DFT results

formula; space group; case; method; remark; result
uncovered (111) face of platinum; -; adsorbed product of the step ZnEt2 → ZnEt* + Et*, θ = 0.94 nm⁻²; r2SCAN on r2SCAN+rVV10 geometries; "the program warned about the relaxation's electronic state; the product may have lower forms"; surface work function in the presence of the adsorbate 5.12 eV
amorphous In-Ga-Zn oxide (In:Ga:Zn = 2:3:1); -; "Ga atom (bonded to 4 O; 3.50 Å from the defect) at an O vacancy holding two H (charge +2; as one H on metal and a hydroxyl; the missing O was bonded to 1 In and 2 Ga; nearest metals Ga at 1.9 Å, In at 2.1 Å, Ga at 2.5 Å, In at 3.1 Å and Ga at 3.5 Å)"; LAK on r2SCAN geometries; "such values missed their lab check; a learned potential made the glass"; NQCC C_Q for Ga-71 -17.5 MHz
Al(CH₃)₂* → Al(CH₃)* + CH₃* on Ni₂Al₃(101̄1); -; -; non-spin-polarized r2SCAN+rVV10//rev-vdW-DF2 in VASP; "the same calculation in rev-vdW-DF2 missed its lab check; these minima needn't be the lowest"; "Ea,fwd (from the adjacent pre-TS minimum) 0.057 eV; Ea,rev from the local minimum directly following the TS 0.070 eV"
B on Si's site with added H near the interface of SiO2 on Si(001) (model 3); -; 7.7 Å into the Si from interface 1; HSE06; "one site in one model; not checked against measurements"; "H binding energy at fixed charge state q = -1 (free-atom reference, positive = bound) 1.02 eV; binding energy relative to an isolated H atom with the Fermi level at the Si valence band maximum (positive = bound) 2.29 eV; Eb vs. free H atom (EF at Si midgap, positive if bound) 1.73 eV; BE relative to gas-phase atomic H (EC − EF = 0 in Si, positive = favorable binding) 1.17 eV"
clean InP(110); -; "Cl atom (bonded to Mo; Cl-Mo 2.42 Å) of intact adsorbed MoO2Cl2, θ = 0.68 nm⁻²"; PBEsol ΔSCF on r2SCAN+rVV10 geometries; "its lab check passed, but had no case like this; less sure, as electrons probably drifted into a level that the hole pulls down"; Cl 2p3/2 binding energy (referenced to the vacuum level of the adsorbate-free surface, calibrated to one measured line) 203.11 eV
bilayer of GaSe-type Ga2SeTe (Se-Ga-Ga-Te from the bottom) in AbbA BccB stacking; -; stacking notation starts at the bottom, capitals mark anions; rev-vdW-DF2; not checked against measurements; calculated VBM–CBM gap 0.9 eV
the reaction SiBr3CH3* → SiBr3* + CH3* on Mo/Si-terminated tetragonal MoSi2(110); -; -; harmonic transition-state theory on rev-vdW-DF2; this method missed its lab check on barriers; "log10(k1/s⁻¹), forward step, T = 200 °C -3.9; log10(k1/s⁻¹), forward step, T = 300 °C -0.9; log10(k1/s⁻¹), forward step, T = 400 °C 1.2; log10 of the backward rate constant in site⁻¹ s⁻¹ at 300 °C and unit coverages 2.8; log10 of the reactive sticking coefficient at 300 °C 0.0"
amorphous InGaZnO₄ with a low mass density of 5.53 g cm⁻³; -; O atom (neighbours Ga at 1.84 Å (which has 4 O), Zn at 1.89 Å (4 O), Zn at 1.95 Å (4 O)), defect-free, melt-quenched sample 8, broadened by 1 eV, energy scale aligned to the experimental peak of ZnO; LAK with a full core hole on r2SCAN geometries; "not checked against measurements; a learned potential made the glass"; "peak absorption cross section at the oxygen K edge (1st peak out of 2) 1.25 Mb; oxygen K-edge photoabsorption cross section at peak 2 of 2 0.39 Mb"
m-zirconia; -; Sr–Ta complex (Sr_Zr–Ta_Zr), most stable geometry for each charge state; HSE06; not checked against measurements; "variation in defect formation energy with Fermi level at the top of the valence band, charge state -1, isotropic volume change of -1.5% 160 meV; variation in defect formation energy with Fermi level at the top of the valence band, charge state -1, isotropic volume change of +1.5% -164 meV; change in defect formation energy at -2% biaxial strain in the (001) plane for charge state -1, with the Fermi level at the VBM 384 meV; change in defect formation energy at +2% biaxial strain in the (001) plane for charge state -1, with the Fermi level at the VBM -391 meV; change in defect formation energy at -1% strain under uniaxial stress along [100], charge state -1, Fermi level at the VBM 87 meV; change in defect formation energy at +1% strain under uniaxial stress along [100], charge state -1, Fermi level at the VBM -94 meV"
4H-silicon carbide; -; Mg–Si complex (Mg_Si–Si_C), 4H structure, net charge +3, Cs-symmetric geometry; r2SCAN; -; "average distance between the defect Si atom and 3 neighboring C atoms 1.844 Å; total magnetic moment (spin contribution) 1 μ_B"
beta-silicon nitride; P6₃/m; Ag interstitial (Agᵢ), charge -2, spin 1/2, about Cs symmetry, nucleus: Si with 4 N at 1.67 to 1.74 Å, 5.55 Å from the atom with the most spin; r2SCAN on HSE06 geometries; "this charge is never the stable one; the isotropic part lacks core polarization"; "isotropic HFCC of ²⁹Si -15.3 MHz; anisotropic ²⁹Si hyperfine constant b (A∥ = a + 2b) -0.90 MHz"
non-crystalline In₂O₃; -; "O atom (bonded to 4 In; 3.56 Å from the defect) at an O vacancy (charge 0; the missing O was bonded to 4 In; nearest metals In at 2.0 Å, In at 2.2 Å, In at 2.5 Å, In at 2.5 Å and In at 3.4 Å)"; HSE06 on r2SCAN geometries; "such values missed their lab check; a learned potential made the glass; it may ionize in a larger cell"; C_Q(¹⁷O) -3.37 MHz
ceria (CeO₂); Fm3̄m; B interstitial (Bᵢ), with Δμ_B = 0 eV relative to the elemental phase; r2SCAN with HSE06 band edges + a polaron self-interaction correction; "a lower state may be missing; not checked against measurements"; energy of formation for net charge +2 with the electron chemical potential at the VBM -4.60 eV
glassy Ga₂O₃; -; reaction Ga-O + NH3 → Ga-NH2 + H-O of one molecule with one Ga-O bond, at a typical 1.88 Å bond making Ga–O–Ga angles of 123° and 136°, target Ga bonded to 4 O, leaving O to 3 Ga; r2SCAN+rVV10; "barely checked against measurements; a learned potential made the glass; other bonds change too; probably about 0.2 eV too low, to judge by coupled cluster on molecules; the search is unsure in glasses with a metal; the attacked bond doesn't fully break"; TS energy (relative to the isolated molecule and bare glass) 1.98 eV
a shorted capacitor of tetragonal (P4mm) PbZr0.5Ti0.5O3 (001) between Au(001) electrodes; -; 16 cation planes thick, ending in (Zr,Ti)O2 below and PbO above, ordered alloy, fcc Au strained to fit the film, abrupt single-domain model, polarized away from the top interface, planes counted from the interface that the polarization points away from; r2SCAN+rVV10; not checked against measurements; "out-of-plane component of the cation–anion relative polar displacement for cation layer 7 0.38 Å; out-of-plane component of the cation–anion relative polar displacement for cation layer 8 0.29 Å; out-of-plane component of the cation–anion relative polar displacement for cation layer 9 0.38 Å; out-of-plane component of the cation–anion relative polar displacement for cation layer 10 0.29 Å; out-of-plane component of the cation–anion relative polar displacement for cation layer 11 0.38 Å; out-of-plane component of the cation–anion relative polar displacement for cation layer 12 0.29 Å"
hafnium silicate; I4₁/amd; Cu-for-Hf substitution (Cu_Hf), charge state 0, total spin 3/2, point group approx. Cs; PBEsol on HSE06 geometries; "a lower, rearranged state exists; the ground state is unsure"; "integrated spin density summed over all Cu sites 0.94 electrons; integrated spin density summed over all Hf sites 0.00 electrons; integrated spin density summed over all O sites 2.06 electrons; integrated spin density summed over all Si sites 0.01 electrons"